[hybrid DFT (HSE06)] orthorhombic Er2(SO4)3 (space group Pbcn): density = 3.79 g/cm³, ΔE vs. competing phases = -280 meV/atom [lab value: density = 3.678 g/cm³ (orthorhombic)]
[DFT (r2SCAN)] tetragonal Sr2NiIrO6 (space group I4/m): density = 7.18 g/cm³, ΔE vs. competing phases = -33 meV/atom, cohesive energy per atom = 5.16 eV/atom
[DFT (r2SCAN)] tetragonal magnesium orthogermanate (space group P4_122), non-spin-polarized: density = 4.27 g/cm³, cohesive energy per atom = 5.21 eV/atom [lab value: Mg2GeO4 (olivine, Pnma): density = 4.04 g/cm³]
[r²SCAN+rVV10] rhombohedral Li2Ta4O11 (space group R-3c): density = 7.48 g/cm³, ΔE vs. competing phases = 38 meV/atom, cohesive energy per atom = 7.01 eV/atom
[DFT (r2SCAN)] orthorhombic SrMg4Pd (space group Pmma): density = 3.23 g/cm³, ΔE vs. competing phases = 3 meV/atom, cohesive energy per atom = 2.44 eV/atom, density of states at the Fermi energy = 0.52 per eV per atom
[DFT (r2SCAN)] monoclinic Mg2Ni2Ge (space group C2/c): density = 5.26 g/cm³, ΔE vs. competing phases = 55 meV/atom, cohesive energy per atom = 3.62 eV/atom, density of states at the Fermi energy = 0.48 per eV per atom
[DFT (r2SCAN)] tetragonal HgBeSe2 (space group I-42d): density = 6.82 g/cm³, ΔE vs. competing phases = 30 meV/atom, cohesive energy per atom = 2.90 eV/atom
[DFT (r2SCAN)] orthorhombic CaAgSn (space group Pnma): density = 6.00 g/cm³, ΔE vs. competing phases = 24 meV/atom, cohesive energy per atom = 3.28 eV/atom, density of states at the Fermi energy = 0.42 per eV per atom
[DFT (r2SCAN)] scheelite-type lutetium orthovanadate: density = 7.09 g/cm³, ΔE vs. competing phases = 21 meV/atom, cohesive energy per atom = 6.62 eV/atom [lab value: LuVO4 (zircon type, I41/amd): density = 6.23 g/cm³]
[DFT (r2SCAN)] cubic CuZr4S8 (space group F-43m): density = 4.02 g/cm³, ΔE vs. competing phases = -4 meV/atom, cohesive energy per atom = 5.53 eV/atom, density of states at the Fermi energy = 0.28 per eV per atom
[DFT (r2SCAN)] Ruddlesden–Popper K2La2Ti3O10: density = 4.89 g/cm³, ΔE vs. competing phases = -5 meV/atom, cohesive energy per atom = 6.38 eV/atom
[DFT (r2SCAN)] YZrSn (space group P4/nmm): density = 6.29 g/cm³, ΔE vs. competing phases = -12 meV/atom, cohesive energy per atom = 5.07 eV/atom, density of states at the Fermi energy = 0.62 per eV per atom